Calculated properties

We ran PBEsol on HSE06 geometries on technetium incorporated on the aluminum sublattice in alpha-Al₂O₃ in #167 (charge +2, spin 1, about C1 symmetry, nucleus: Al with 6 O at 1.79 to 2.12 Å, 2.88 Å from the atom with the most spin) (remark: the isotropic part lacks core polarization) and found that its isotropic hyperfine parameter a for ²⁷Al is 8.80 MHz and its ²⁷Al anisotropic hyperfine constant b (A∥ = a + 2b) is 1.05 MHz. When the zirconium-germanium pair (Zr(Al)–Ge(Al)) in AlN (charge -1, spin 1/2, about Cs symmetry, nucleus: Al with 4 N at 1.87 to 1.90 Å, 3.01 Å from the atom with the most spin, mean of 2 alike) is calculated with r2SCAN on HSE06 geometries (remark: the isotropic part lacks core polarization), the isotropic hyperfine parameter a for ²⁷Al is 6.73 MHz and the ²⁷Al anisotropic hyperfine constant b (A∥ = a + 2b) is 0.81 MHz.